Computed values

clean Ru(0001), surface Ru atom (bonded to H and 9 Ru; level with the adsorbate-free surface's top heavy atom; one of 3 alike) beside the adsorbed product of the step Pt(MeCp)Me3 → C9H15Pt* + H* (Pt(MeCp)Me3 dissociates at a C-H bond of the ring's methyl), coverage 0.99 per nm²
functional: RPBE ΔSCF on r2SCAN+rVV10 geometries
remark: its lab check passed, but had no case like this; the product may have lower forms
core-level Ru 3d5/2 binding energy (from the Fermi level, calibrated to one measured line): 279.66 eV
core-level Ru 3d5/2 binding-energy shift (relative to the substrate's own line): -0.34 eV